DFT-HSE06 gives cubic AlIrMn2 (space group F-43m, #216) a density of states within about 0.2 eV of the Fermi level of 0.215 states/eV per atom, a spin polarisation near the Fermi level of 38.37 % and a largest spin moment on one atom of 4.161 μB.
DFT-r2SCAN gives cubic Ga2NiPdV12 (space group Fm-3, #202) a computed band gap of 0.0 eV.
DFT-HSE06 gives orthorhombic O6Ti2W (space group C222, #21) a density of states within about 0.4 eV of the Fermi level of 0.141 states/eV per atom, a spin polarisation near the Fermi level of 80.55 % and a largest spin moment on one atom of 0.635 μB.
TASK predicts that the monoclinic Br2K (010) surface (space group C2/m, #12) (7.4 Å thick film) has an electron affinity of 3.4 eV.
optB88-vdW predicts that MgYSc (space group P4/nmm) (remark: doubtful: it includes the strain energy of another functional's geometry) has a formation energy of 0.0 eV/atom.
DFT-HSE06 predicts that the hexagonal La2NiPdSb2 (11-20) surface (space group P-6m2, #187) (6.7 Å thick film) (remark: doubtful: it includes the strain energy of another functional's geometry) has a surface energy of 1.1 J/m2.
optB88-vdW gives a Hf atom occupying a Ta lattice site in hexagonal RhTa2V3 (space group P63/mmc, #194) (on 1 of 12 sublattice sites) (remark: doubtful: it includes the strain energy of another functional's geometry) a substitution energy of -0.2 eV.
TM predicts that TaWMo2Se8 (space group Cm) has a density of states within about 0.4 eV of the Fermi level of 0.314 states/eV per atom.
DFT-r2SCAN predicts that a neutral P vacancy (site 2 of 2) in Al5P3As2 (space group C2) (30-atom cell, from the pure elements) has a formation energy of 4.6 eV.
DFT-r2SCAN gives a neutral O-site vacancy (site 3 of 3) in monoclinic FFeO3Te (space group P21/c, #14) (48-atom supercell) (remark: not the ground state) a net spin moment of the cell of 38 μB and a largest spin moment on one atom of 4.054 μB.
DFT-HSE06 gives monoclinic MgTe3Zn2 (space group P21, #4) a computed widest gap near the Fermi level of 2.447 eV and a computed gap between filled and empty levels of 2.447 eV.
DFT-r2SCAN gives a Sn atom occupying an In lattice site (next to 4 In and 8 Ti) in orthorhombic In3Ti5 (space group Cmmm, #65) (on 1 of 12 sublattice sites) a substitution energy of -0.1 eV.
SevenNet-l3i5 (machine-learned potential) gives Co3GaAl2In (space group C2/m) a shear modulus (Hill average) of 56.09 GPa, a Young's modulus (Hill average) of 149.3 GPa, a highest zone-centre vibration of the computed cell of 349.4 cm⁻¹, an energy of mixing from Co3GaAl3 and Co3GaIn3 in the R-3m structure of 29.45 meV/atom, a Poisson's ratio (Hill average) of 0.331 and a longitudinal speed of sound in a polycrystal of 5.655 km/s.
DFT-PBEsol predicts that a Hf atom occupying a Sc lattice site (next to 3 C) in trigonal CGaNSc3 (space group P-3m1, #164) (on 1 of 18 sublattice sites) has a substitution energy of -1.1 eV.
DFT-r2SCAN predicts that a Mn atom occupying an Ir lattice site in rhombohedral Al3IrMg2 (space group R-3m, #166) (on 1 of 8 sublattice sites) has a lattice constant a of 5.274 Å, a lattice constant c of 12.46 Å, a mean distance from the doped site to its 6 nearest neighbours of 2.582 Å and a change in volume per atom of 0.502 %.
N12 gives a Mg atom occupying a Cu lattice site in tetragonal BaCuN (space group P42/mmc, #131) (on 1 of 8 sublattice sites) a computed gap between filled and empty levels of 0.000 eV.
DFT-r2SCAN predicts that a neutral Ag-site vacancy in cubic AgInZr6 (space group Pm-3, #200) (32-atom supercell) has a mean outward shift of the defect site's first shell of neighbours of 0.031 Å and a largest shift of a host atom of 0.032 Å.
DFT-r2SCAN predicts that the tetragonal Au2Pd5Te (100) surface (space group I4/mmm, #139) (6.1 Å thick film) has a density of states within about 0.2 eV of the Fermi level of 0.702 states/eV per atom.
SevenNet-l3i5+D3(BJ) (machine-learned potential) predicts that a neutral Sr-on-Ba antisite in Ba2Sr7 (space group P-31m) (27-atom cell, Ba-rich) has a formation energy of 0.1 eV.
GW (G₀W₀@r²SCAN) gives an As atom occupying a Sb lattice site (site 1 of 3) in monoclinic Al2PSb (space group Cm, #8) (with 16.7% arsenic) a computed widest gap near the Fermi level of 1.569 eV and a computed gap between filled and empty levels of 1.569 eV.
SCAN gives a neutral In-site vacancy in tetragonal InIrO4 (space group I41md, #109) (24-atom cell, chemical potentials of the pure elements) (remark: doubtful: it includes the strain energy of another functional's geometry) a formation energy of 6.6 eV.
DFT-r2SCAN predicts that the monoclinic Mo2V7 (100) surface (space group C2/m, #12) (9.0 Å thick film) has a surface energy of 3.0 J/m2.
DFT-PBEsol gives the tetragonal CuHf3 (110) surface (space group P4/mmm, #123) (4.4 Å thick film) a density of states within about 0.2 eV of the Fermi level of 1.058 states/eV per atom.
HSE12s predicts that a (100) film of Sc4TiAs5 (about 8 Å thick ({310} on the underlying cubic axes), with Hf for the outermost Sc) has a work function of 3.9 eV.